Computed values

crystal & space group & system & theory & remark & result \\
\hline
reactant complex of the gas-phase ligand exchange Al(CH3CH(CH3)O)(CH3)2 + SiH2Cl2 → Al(CH3)2Cl + SiH2ClOCH(CH3)2 & - & S = 0 & r²SCAN-D4//ωB97X-D3(BJ) & not checked against measurements & 298 K enthalpy referenced to the isolated reactants -52.1 kJ mol⁻¹ \\
polar o-phase of HfO$_2$ (space group Pca2_1) doped with Mo at 6.25% of cation sites and charge-balanced by vacancies on 3.12% of cation sites & - & unstressed, one Hf$_{29}$Mo$_2$O$_{64}$ special quasi-random structure, single-domain, long axis labelled 1, positive 3 along the polarization relative to the fluorite parent phase & LDA & not checked against measurements & C11 381 GPa; C22 375 GPa; C33 359 GPa; C23 128 GPa; C13 118 GPa; C12 153 GPa \\
Si(100)-2×1 surface saturated with H–Si–Si–OH dimers, all oriented the same way within a row & - & O atom (in C2H4O2; bonded to H and C) of reacted acetic acid (inserted into a surface Si-Si bond), surface coverage 0.85 nm⁻² & r²SCAN on r²SCAN+rVV10 geometries & other products may be lower & Bader atomic charge q(O) in the electronic ground state -1.18 e; Q$_{Bader}$ of O (final state, incl. core-hole charge) -0.80 e; adsorbate Bader electron gain in the core-hole state (overstates charge transfer) 0.24 \\
OH⁻ attack with Si–N bond breaking at the Si(NH$_2$)$_2$-NH site of a Si(NH$_2$)$_2$NH(SiH$_2$NH)$_2$ ring cluster representing silicon nitride in aqueous medium & - & microsolvated by 3 extra waters, 1 mol/L etchant, associative route & ωB97M-V/SMD//B3LYP-D4 & this method missed its lab check & Gibbs energy of the fourth transition state relative to the separated reactants (Si-N breaks and 2 H transfers, 25 °C) 69.3 kJ/mol; G(product complex) − G(separated reactants) at 25 °C -29.7 kJ mol⁻¹ \\
PbF$_4$⁺ → PbF$_3$⁺ + F (gas phase) & - & - & ωB97M-V//ωB97X-D3(BJ) & not checked against measurements & energy change on dissociation at 0 K 0.40 eV \\
GeSi$_3$ & P-4m2, no. 115 & Be replacing Si, chemically ordered alloy, 2g lattice site, coordination shell of 2 Si and 2 Ge with mean radius 2.38 Å, chemical potential limit most favourable to the defect (Be: 0 eV, Si: 0 eV, pure elements taken as zero) & r²SCAN with HSE06 band edges & not checked against measurements & formation energy in the 0 charge state with the Fermi level at the valence band maximum 2.25 eV; formation energy in the -1 charge state with the Fermi level at the valence band maximum 2.30 eV; formation energy in the -2 charge state with the Fermi level at the valence band maximum 2.61 eV; ΔH$_f$ (E$_F$ = E$_{VBM}$ + E$_g$/2) 1.69 eV \\
one Mo atom on free-standing pristine monolayer InSe & - & - & HSE06+rVV10 on r²SCAN+rVV10 geometries & the same calculation in r2SCAN+rVV10 missed its lab check & adsorption energy at the most stable site, relative to the isolated atom (positive = bound) 2.63 eV \\
gaseous RhCp(NCMe)⁻ & - & doublet, anion of: (acetonitrile)(cyclopentadienyl)rhodium & ωB97X-D3(BJ) & - & shortest Rh–C bond length (central atom to ligand) 2.277 angstrom; maximum centre-to-ligand Rh–C distance 2.377 angstrom; d(Rh–N) 1.923 angstrom; Cp(centroid)–Rh–N 159 degrees \\